{"formula": "Zr5Al2C3", "sg": "R-3m", "xc": "r²SCAN", "K_0 [GPa]": 142}
{"formula": "C2S", "sg": "P-42m, tetragonal", "xc": "DD-r2SCANH", "theoretical bandgap [eV]": 7.2}
{"formula": "RhNb2O7", "sg": "P4/mbm, tetragonal", "xc": "r2SCAN+rVV10", "remark": "the magnetic order is undecided", "largest local moment [Bohr magnetons]": 0.51, "magnetization [T]": 0.00, "abs((N_↑ − N_↓)/(N_↑ + N_↓)) at E_F [%]": 0.00, "FM stabilisation energy against the most favourable competing order [meV per magnetic atom]": -1}
{"formula": "BaCdSbCl", "sg": "P4/nmm", "case": "(103) surface", "xc": "r²SCAN", "surface energy per unit area [J/m²]": 0.4}
{"formula": "(01-12)-oriented Mn3SbAs surface", "sg": "P3m1, trigonal", "xc": "r2SCAN+rVV10", "surface energy per unit area [J/m²]": 0.9}
{"formula": "KNaTc2O6", "sg": "Fm-3m", "case": "(211) surface", "xc": "r²SCAN", "E_vac − E_F [eV]": 4.6}
{"formula": "W7Mo8Co", "sg": "Pm-3m, cubic", "xc": "r²SCAN", "net magnetization [μB/atom]": 0.0}
{"formula": "TiCF7", "sg": "P1, triclinic", "xc": "r2SCAN+U+rVV10", "theoretical density [g/cc]": 2.78, "energy relative to the most stable decomposition products [meV per atom]": 28}
{"formula": "SrFe4O7", "sg": "P-31c, trigonal", "xc": "r2SCAN+U", "volume [Å^3/atom]": 13}
{"formula": "La3RuPb", "sg": "Pnma, orthorhombic", "xc": "r²SCAN", "theoretical bandgap [eV]": 0.0}
{"formula": "KCuMnS2", "sg": "I-4m2, tetragonal", "xc": "r²SCAN", "K_0 [GPa]": 38}
{"formula": "(010)-oriented NaSrNbVO6 surface", "sg": "P21, monoclinic", "xc": "r²SCAN", "surface energy per unit area [J/m²]": 1.0}